Compound  Space group  System  Functional  Remark  Result
TaV$_{4}$W  F$\bar{4}$3m  -  r²SCAN  -  ħω_max 51 meV
Sr$_{3}$DyRhO$_{6}$  R$\bar{3}$c  -  r²SCAN  4f levels left out  formation energy relative to the convex hull 0.0 meV/atom; ρ 6.64 g/cc
3R-MoS2  R3m  -  r2SCAN+rVV10  -  average linear thermal expansion coefficient at 1000 K 8.4 ×10⁻⁶ K⁻¹; average linear thermal expansion coefficient at 1300 K 8.4 ×10⁻⁶ K⁻¹
lecontite (NH$_{4}$NaSO$_{4}$·2H$_{2}$O)  -  -  r2SCAN+rVV10 and r2SCAN  signs depend on the cell's orientation  piezoelectric constant e$_{14}$ -0.01 C/m2; piezoelectric constant e$_{25}$ 0.03 C/m2; piezoelectric constant e$_{36}$ -0.01 C/m2
Ti$_{3}$Rh$_{5}$  Pbam  at 300 kelvin  r²SCAN  metallic, and in good metals electrons carry most of the heat; the lattice part leaves out scattering by electrons, so may be too high  κ$_{ph}$ ∥ a 5.3 W/(m·K); lattice thermal conductivity along the b axis 3.6 W/(m·K); lattice thermal conductivity along the c axis 4.1 W/(m·K)
Sn(IO$_{3}$)$_{4}$  P$\bar{1}$  -  r2SCAN+rVV10  -  averaged Sn self-IFC 403 N/m; averaged I self-IFC 580 N/m; averaged O self-IFC 220 N/m
ZrTiN$_{2}$  R$\bar{3}$m  -  r²SCAN  -  square root of the per-axis mean-square displacement (MSD) of Zr at 298 K 0.054 Å; square root of the per-axis mean-square displacement (MSD) of Ti at 298 K 0.063 Å; square root of the per-axis mean-square displacement (MSD) of N at 298 K 0.060 Å
Sr$_{6}$SbP$_{3}$  P2$_{1}$/m  conduction-band electrons  HSE06 + SOC  -  S at carrier concentration 1e+18 cm⁻³ and T = 300 K -310 μV/K; S at carrier concentration 1e+19 cm⁻³ and T = 300 K -120 μV/K; S at carrier concentration 1e+20 cm⁻³ and T = 300 K -71 μV/K; S at carrier concentration 1e+21 cm⁻³ and T = 300 K -54 μV/K